## hafnon (HfSiO₄), Hᵢ–V_{O}, charge -1, atom: Hf with 1 H at 1.92 Å and 7 O at 2.15 to 2.53 Å, 1.8 Å from the defect
r2SCAN ΔSCF results
remark: such values missed their lab check, which had only other elements; the frozen core may make Hf's shifts 10 to 20% too large
Hf 4f BE shift vs. pristine crystal: -1.15 eV
initial-state Hf 4f binding-energy shift with respect to the pristine crystal: -0.61 eV
final-state relaxation contribution to the Hf 4f BE shift from the perfect-lattice value: -0.54 eV

## HfO₂/SiO₂/(001) Si heterostructure, Hf atom (bonded to 6 O at 1.95 to 2.49 Å; 0.8 Å into the amorphous SiO2 from the SiO2/HfO2 interface nearest the channel's lower face) in a stack
r2SCAN ΔSCF on HSE06 geometries results
remark: atoms' shifts narrowly missed their lab check; one small model of the interface; a final state kept from drawing electrons into an empty level; the frozen core made Hf's shifts 21% too large in test molecules; includes this model's interface dipole
Hf 4f BE shift (reference: mean peak position inside the amorphous HfO₂ film): 0.46 eV

## HfZrO4 (space group Pc), C on O's site next to W on Hf's site, polar orthorhombic phase, Hf and Zr in alternate (001) planes, charge -2, on the O site with 2 Hf at 2.13 to 2.25 Å and 2 Zr at 2.13 to 2.26 Å, atom: Hf with 6 O at 2.08 to 2.21 Å and 1 C at 2.25 Å, 2.2 Å from the defect
r2SCAN ΔSCF results
remark: such values missed their lab check, which had only other elements; the frozen core may make Hf's shifts 10 to 20% too large; less sure, as charge may have moved towards the hole
Hf 4f BE shift vs. pristine crystal: -0.95 eV
final-state relaxation contribution to the Hf 4f BE shift from the perfect-lattice value: -0.38 eV

## monoclinic ZrO₂ (space group P2₁/c, No. 14), Mg_{Zr}–Hf_{Zr}, charge 0, atom: Hf with 7 O at 2.05 to 2.26 Å, part of the defect
HSE06 ΔSCF on r2SCAN geometries results
remark: such values missed their lab check, which had only other elements; the frozen core may make Hf's shifts 10 to 20% too large
Hf 4f BE shift referenced to the hafnium-on-zirconium defect with charge 0: -0.15 eV

## monoclinic HfO2 (space group P21/c), La on Hf's site next to S on O's site, charge -1, on the O site with 3 Hf at 2.04 to 2.14 Å, atom: Hf with 6 O at 2.06 to 2.23 Å and 1 S at 2.42 Å, 2.4 Å from the defect
HSE06 ΔSCF on r2SCAN geometries results
remark: such values missed their lab check, which had only other elements; the frozen core may make Hf's shifts 10 to 20% too large
Hf 4f BE shift vs. pristine crystal: -0.48 eV

## a-HfO₂ on a-In₃GaZn₂O₈, Hf atom (bonded to 6 O at 2.00 to 2.27 Å; 3.1 Å from the defect's centre; 4.4 Å into the amorphous HfO2 from the interface) at an O vacancy (charge +2; 5.5 Å into the amorphous HfO2 from the interface) in a stack
HSE06 ΔSCF results
remark: atoms' shifts narrowly missed their lab check; one small model of the interface; includes a wider rearrangement of the stack; atoms move off their sites; the frozen core made Hf's shifts 21% too large in test molecules; not converged with the cell's size
ΔE_B(Hf 4f) referenced to the average line position inside the a-HfO₂ layer without the defect: 0.49 eV

## orthorhombic Hf₀.₅Zr₀.₅O₂ slab between the (111) surfaces of two TiN electrodes, with a further 5.6 O atoms per square nanometre, Hf atom (bonded to 6 O at 2.00 to 2.28 Å; 2.1 Å from the defect's centre; 2.8 Å into the orthorhombic Hf0.5Zr0.5O2 from the electrode's outer plane that the polarization points towards) at an O vacancy (3.9 Å into the orthorhombic Hf0.5Zr0.5O2 from the electrode's outer plane that the polarization points towards) in a stack
PBEsol ΔSCF on r2SCAN geometries results
remark: atoms' shifts narrowly missed their lab check; one small model of the interface; the oxide has a head-to-head domain wall; without the defect, a final state screened by an electron from the metal, up to 1 eV under the poorly screened one; a final state screened by an electron from the metal, up to 1 eV under the poorly screened one; the frozen core made Hf's shifts 21% too large in test molecules
change in the same atom's Hf 4f binding energy on introducing the defect: -0.56 eV
Hf 4f binding-energy shift excluding final-state screening, vs. the same atom with no defect: -0.33 eV
screening part of the defect-induced Hf 4f core-level shift (same atom, with vs. without the defect): -0.23 eV

## amorphous HfO2 on monolayer MoS2, Hf atom (bonded to 5 O at 2.00 to 2.29 Å and 1 Hf at 3.79 Å; 2.0 Å from the defect's centre; 5.5 Å into the amorphous HfO2 from the interface) at an O vacancy (charge 0; 4.2 Å into the amorphous HfO2 from the interface) in a stack
r2SCAN ΔSCF on HSE06+D3(BJ) geometries results
remark: atoms' shifts narrowly missed their lab check; one small model of the interface; the frozen core made Hf's shifts 21% too large in test molecules
ΔE_B(Hf 4f) referenced to the average line position inside the a-HfO₂ layer without the defect: -0.77 eV